r2SCAN+rVV10 run on trigonal ThBrCl in P3̄m1 finished: crystal density = 6.63 g/cm^3, energy relative to competing phases = 46 meV atom⁻¹, cohesion energy = 4.91 eV atom⁻¹
r²SCAN run on rhombohedral NaLa₂H₂S₂ in R3̄m, (0001) slab finished: surface energy = 0.5 J/m^2
PBEsol run on tetragonal ErScRu₂ in P4/mmm (remark: 4f levels left out) finished: calculated band-gap energy = 0.0 eV
Our DFT code (PBEsol) run on Si: silicon with 1 C and 2 N added, and 1 Si removed, structure 8105ea finished: energy relative to the starting structure = -1.60 eV
r²SCAN run on CaLaGe3 in Cmcm finished: crystal density = 5.43 g/cm^3, energy relative to competing phases = 28 meV atom⁻¹, cohesion energy = 4.27 eV atom⁻¹, electronic DOS g(E_F) = 0.50 per eV per atom
r2SCAN+rVV10 run on tetragonal YAgS₂ in I4₁md finished: magnetic moment per atom = 0.0 μB per atom
PBE run on cubic thorium in Pm3̄n finished: E_f = 0.1 eV atom⁻¹
r²SCAN run on monoclinic K₂Re₃Se₆ in C2/c finished: calculated band-gap energy = 1.4 eV
VASP (PBEsol) run on GeO2, doped with 10^15.2 cm⁻³ Al, grown at 950 °C with anion share 1 and 10^0 bar of hydrogen, annealed at 950 °C (remark: hydrogen from H2 or its compound with the anion, whichever gives it the lower chemical potential; an upper limit) finished: decimal logarithm of the compensation charge density in cm⁻³ = 12
VASP (HSE06 single points, Freysoldt) run on threefold vacancy beside Ti and Y in polar HfO2 at Δμ(O) = −4.5 eV finished: optical detrapping energy of the first captured electron = 3.73 eV, binding energy E_b = 1.04 eV
r²SCAN run on trigonal CuZnS₂ in P3m1, (0001) slab finished: surface energy = 0.2 J/m^2
r²SCAN run on orthorhombic LaNiH₄ in Cmcm finished: magnetic moment per atom = 0.0 μB per atom